harmonic transition-state theory on optB88-vdW//rev-vdW-DF2 predicts that the reaction Si2Cl6* → 2 SiCl3* on Co/Si-terminated CoSi(100) precovered with 0.6 iPr-dad per nm² (1.56 nm² cell, iPr-dad: 1,4-diisopropyl-1,4-diazabutadiene) (remark: the same calculation in rev-vdW-DF2 missed its lab check on clean surfaces' barriers; an adsorbed state may be short-lived; the saddle is mainly another motion than the bond's breaking; may be too fast, as any rise to the separated fragments isn't counted; further bonds break past the saddle) has a lg(k_fwd/s⁻¹) at 200 °C of 11.2, a lg(k_fwd/s⁻¹) at 300 °C of 11.6 and a lg(k_fwd/s⁻¹) at 400 °C of 11.8.
r²SCAN ΔSCF on r²SCAN+rVV10 geometries predicts that an O atom (in ClOV; bonded to V; accepting an H bond from O) of the adsorbed product of the step O-VOCl2* + H → O-VOCl* + HCl (earlier: VOCl3 binds at O-H and loses Cl as HCl) on α-cristobalite SiO2(101) with 4.9 single silanols per nm² (coverage 0.61 per nm²) (remark: its lab check passed, but had no case like this; the product may have lower forms) has an EB(O 1s) (adsorbate-free surface E_vac = 0, calibrated to one experimental line) of 536.78 eV, an O 1s binding energy shift relative to the substrate peak of -1.19 eV, an initial-state contribution to the substrate-referenced oxygen 1s binding-energy shift of 0.03 eV and a final-state (screening) contribution to the O 1s binding energy shift from the substrate line of -1.22 eV.
r²SCAN on HSE06 geometries gives the scandium-nitrogen pair (Sc_Hf–N_O) in ferroelectric orthorhombic hafnium dioxide (charge +1, spin 1/2, on the O site with 3 Hf at a mean 2.10 Å, about C1 symmetry, nucleus: N with 1 O at 1.39 Å, 1 Sc at 2.08 Å and 1 Hf at 2.19 Å, part of the defect and with the most spin) (remark: the electron may be partly the host's own; in a test radical the isotropic part was over 25% off the all-electron value) an isotropic hyperfine parameter A_iso of ¹⁴N of 54.4 MHz and an axial part b of the ¹⁴N hyperfine interaction (A∥ = a_iso + 2b) of 40.2 MHz.
HSE06 hybrid DFT predicts that Cl on O's site next to Ta on Zr's site in monoclinic ZrO2 (P21/c) (charge -1, spin 1/2, on the O site with 3 Zr at a mean 2.09 Å, about C1 symmetry, nucleus: O with 3 Zr at 2.12 to 2.18 Å and 1 Ta at 2.19 Å, 2.19 Å from the atom with the most spin) (remark: this charge is never the stable one) has a ¹⁷O isotropic hyperfine coupling constant of -2.05 MHz, an electron–nuclear dipolar coupling constant T for ¹⁷O (A∥ = A_iso + 2T) of -5.66 MHz, a ¹⁷O NQCC of -0.74 MHz, an asymmetry parameter η of 0.54, a spin density integrated over the atom's Voronoi cell of 0.054 electrons and a p-orbital spin population in the atom's PAW sphere of 0.017 electrons.
r²SCAN on r²SCAN+rVV10 geometries gives reacted Br2 (split into 2 × Br (on Ge)) on p(2×2) asymmetric-dimer reconstruction of clean Ge(100) (coverage 0.78 × 10¹⁴ cm⁻²) (remark: other products may be lower) an adsorbate-induced vacuum level shift relative to the adsorbate-free surface of 0.47 eV.
LAK ΔSCF on r²SCAN geometries gives an N atom (bonded to 5 Ti at 2.05 to 2.12 Å; 2.2 Å from the defect's centre; 4.3 Å into the electrode from the electrode's other outer plane) at a Ti vacancy (4.3 Å into the electrode from the electrode's outer plane) in a stack of TiN(001)/monoclinic ZrO2(010)/TiN(001) capacitor with excess oxygen (5.5 atoms/nm²) (remark: atoms' shifts narrowly missed their lab check; one small model of the interface) a N 1s BE (vs. EF, calibrated to one measured line) of 396.52 eV and an EB(N 1s) − mean EB(N 1s, defect-free electrode interior) of -0.60 eV.
HSE06 hybrid DFT predicts that a substitutional bismuth impurity at the yttrium site in YAl3N4 (Cm) (chemically ordered alloy) has a ZPL energy for electron capture by the +2 charge state of 1.99 eV, a reorganisation energy λ for electron capture by a centre of charge +2 of 0.76 eV, a mean phonon energy ħω for electron capture at q = +2 of 80 meV, a lower-bound estimate of the Huang–Rhys parameter S for electron trapping in charge state +2 of 9.5, a classical barrier for electron capture by multiphonon emission at a center of charge +2 of 0.49 eV and a luminescence peak if a centre of charge +2 captures an electron radiatively of 1.23 eV.
DD-r²SCAN predicts that Zr on La's site next to interstitial O in hexagonal La2O3 (P-3m1) (in its lowest form at each charge) (remark: not checked against measurements) has a charge-state +1 relaxation volume, Fermi level pinned to the valence band edge of 3.1 Å³, an Ω_rel for q = +1 with EF at the conduction-band minimum of 3.6 Å³, a sensitivity of the defect formation energy to biaxial tensile strain in the (001) plane, charge state +1, electron chemical potential at the VBM of 68 meV/%, a rate of change of the formation energy with uniaxial-stress tensile strain along [100], q = +1, Fermi energy at the valence band edge, lowest value over orientations of -31 meV/% and a max. dE_f/dε over orientations (uniaxial stress ∥ [100], tensile ε > 0, q = +1, EF = E_VBM) of 70 meV/%.
r²SCAN+rVV10 predicts that the etch step H(g) → H (on the site's neighbour Si), with none of the surface's bonds parted (the first reaction of H• near the Si-Si back bond of (*Si)2SiCl2; once the site has reacted with 1 Cl2) on Si0.5Ge0.5(100)-2×1 with one Cl saturating the dangling bond of each dimer atom (near the site: one Si that starts bonded to Si at 2.33, Si at 2.35, Si at 2.35 and Ge at 2.41 Å, 1.22 nm² cell) (remark: includes the strain of a crowded layer; one random arrangement of the alloy; the saddle may be that of another motion) has a barrier ZPE correction (referenced to the adsorbed initial state) of 0.01 eV and a zero-point energy correction to the TS energy with respect to the isolated reactants of 0.04 eV.
r²SCAN-D4//ωB97X-D3(BJ) predicts that the gas-phase ligand exchange Rh(hfac)(CO)2 + BH3 → RhH(CO)2 + BH2OC(CF3)(CHC(CF3)(O)) (hfac: hexafluoroacetylacetonate) (remark: not checked against measurements) has a ΔH of reaction at 298 K of 14.8 kJ mol⁻¹.
HSE06 on r²SCAN+rVV10 geometries gives an unsupported 6-cation-layer Hf0.5Zr0.5O2 (001) slab cleaved from the tetragonal P42/nmc phase (planes indexed in a 3.6 × 3.6 × 5.2 Å lattice, alternating hafnium and zirconium planes, 2 Cl replacing oxygen at each of 1 site(s) per 26 Å² per face) (remark: not checked against measurements; it may have no barrier to the lower form; only metastable) a surface energy γ (mean of both faces, relative to the crystal and free HCl and H2O at 0 K) of 1.2 J m⁻² and a total energy referenced to the monoclinic (P21/c) bulk crystal and isolated HCl and H2O at T = 0 K of 451.8 meV per cation.
G0W0@ωB97X-D3(BJ)//ωB97X-D3(BJ) predicts that gaseous SeOBr2 (name: dibromooxoselenium) has a binding energy of occupied level 1, counted from the highest, with levels of like energy grouped of 10.6 eV, a binding energy of occupied level 2, counted from the highest, with levels of like energy grouped of 10.9 eV, a binding energy of occupied level 3, counted from the highest, with levels of like energy grouped of 11.1 eV, a binding energy of occupied level 4, counted from the highest, with levels of like energy grouped of 11.4 eV, a binding energy of occupied level 5, counted from the highest, with levels of like energy grouped of 11.8 eV and a binding energy of occupied level 6, counted from the highest, with levels of like energy grouped of 12.0 eV.
HSE06 on r²SCAN geometries gives an O atom (bonded to 1 In, 1 Ga and 2 Zn; to 2 In, 1 Ga and 1 Zn without the defect; 3.39 Å from the defect) at an O vacancy (charge 0; the missing O was bonded to 2 In and 2 Zn; nearest metals In at 1.9 Å, In at 1.9 Å, Zn at 2.2 Å, Zn at 2.3 Å and Ga at 3.4 Å) in a-InGaZnO4 model prepared by cooling at 3 K/ps (remark: such values missed their lab check; a learned potential made the glass) a ¹⁷O quadrupole coupling C_Q (eQV_zz/h) of -3.54 MHz.
HSE06 on r²SCAN geometries predicts that an O atom (bonded to 3 Ga; 3.11 Å from the defect) at interstitial H (charge -1; as a hydroxyl; nearest metals Ga at 2.3 Å, Ga at 2.6 Å, In at 2.7 Å, Ga at 2.8 Å and Ga at 3.1 Å) in amorphous In-Ga mixed oxide with a molar In-to-Ga ratio of 1:5 (remark: such values missed their lab check; a learned potential made the glass; metals trap two of the electrons, and in HSE06 such forms are almost never as stable as charge +1) has a ¹⁷O quadrupole coupling C_Q (eQV_zz/h) of -5.73 MHz.
r²SCAN with semicore states predicts that an O atom (bonded to 2 In and 1 Ga at 1.92 to 2.15 Å) in amorphous In-Ga oxide (In:Ga = 1:1) (defect-free, quenched sample 6) (remark: such values missed their lab check; a learned potential made the glass) has a ¹⁷O quadrupole coupling C_Q (eQV_zz/h) of 3.84 MHz.
r2SCAN meta-GGA gives substitutional Ti on Ru sites at the RuAl(110)/3C-SiC(111) interface (Si-terminated SiC) (one solute per 1.64 nm² of interface, lattice-matched at 13:20 surface cells with a 16.1° twist, mismatch strain of 0.8% and -1.3% taken up by SiC) (remark: this method missed its lab check; an idealized interface, with no sites tried inside the SiC; the host has moments that may be an artifact) a Δ(2γ_int) per solute atom in the Rice-Wang model, solute on the RuAl fracture surface (negative = embrittling) of -0.51 eV and a shift in the work of separation per unit interface area due to segregation, for cleavage leaving the solute on RuAl of -0.05 J m⁻².